We ran TPSS on Cu$_{2}$PdSn (P2$_{1}$/m) (-1% biaxial strain parallel to (001)) and found that its density of states N(E) averaged over approximately E$_{F}$ ± 0.2 eV is 0.360 states/eV per atom.

We ran r²SCAN on LaPd$_{2}$Ge$_{2}$ (I4/mmm) (uniaxial [100] strain of +3%) and found that its density of states N(E) averaged over approximately E$_{F}$ ± 0.2 eV is 0.496 states/eV per atom, its E$_{strained}$ − E$_{unstrained}$ is 5.995 meV atom⁻¹ and its applied uniaxial stress (σ > 0 for tension) is 3.505 GPa.

When alpha-tin (Fd$\bar{3}$m) is calculated with optB88-vdW, the density of states N(E) averaged over approximately E$_{F}$ ± 0.2 eV is 0.095 states/eV per atom.

We ran PBE+D3(BJ) on AgAl$_{3}$ (C2/m) (initial symmetry C2/m) and found that its density of states N(E) averaged over approximately E$_{F}$ ± 0.2 eV is 0.368 states/eV per atom and its E − E(P$\bar{1}$) is 0.00 meV atom⁻¹.

We ran SCAN on rocksalt vanadium carbide (Fm$\bar{3}$m) (+1% biaxial strain parallel to (001)) and found that its density of states N(E) averaged over approximately E$_{F}$ ± 0.2 eV is 0.551 states/eV per atom, its ⟨v$_{F}$⟩ is 4.818 10⁵ m/s, its E$_{strained}$ − E$_{unstrained}$ is 4.628 meV atom⁻¹ and its mean in-plane stress (negative in compression) is 8.101 GPa.

When WSe$_{3}$ (tungsten triselenide) (Imma) is calculated with PBE, the density of states N(E) averaged over approximately E$_{F}$ ± 0.2 eV is 0.542 states/eV per atom.

We ran AM05+SOC on δ-tungsten mononitride (P$\bar{6}$m2) and found that its density of states N(E) averaged over approximately E$_{F}$ ± 0.2 eV is 0.543 states/eV per atom and its ⟨v$_{F}$⟩ is 6.486 10⁵ m/s.

When InSb (indium antimonide) (Fm$\bar{3}$m) (at the lattice parameters of InAs) is calculated with LDA, the density of states N(E) averaged over approximately E$_{F}$ ± 0.2 eV is 0.476 states/eV per atom and the ⟨v$_{F}$⟩ is 11.62 10⁵ m/s.

We ran rVV10+SOC on HfNi$_{2}$Si$_{2}$ (I4/mmm) (+1% biaxial strain parallel to (001)) and found that its density of states N(E) averaged over approximately E$_{F}$ ± 0.2 eV is 0.501 states/eV per atom.

When LaNiLi (P-62m) (-3.6% uniaxial strain along [0001]) is calculated with PBE, the density of states N(E) averaged over approximately E$_{F}$ ± 0.2 eV is 0.640 states/eV per atom, the E$_{strained}$ − E$_{unstrained}$ is 4.289 meV atom⁻¹ and the applied uniaxial stress (σ > 0 for tension) is -1.719 GPa.

We ran PBEsol on MnFe$_{3}$N (P4/mmm) and found that its density of states N(E) averaged over approximately E$_{F}$ ± 0.2 eV is 1.152 states/eV per atom, its spin polarization ratio near the Fermi energy is -33.28 % and its maximum atom-resolved spin moment is 2.962 μB.

When NiSc (Pm$\bar{3}$m) (+1.5% biaxial strain parallel to (001)) is calculated with MS2 (remark: doubtful: the k-mesh, or the interpolation on it, may be too coarse), the density of states N(E) averaged over approximately E$_{F}$ ± 0.2 eV is 0.662 states/eV per atom.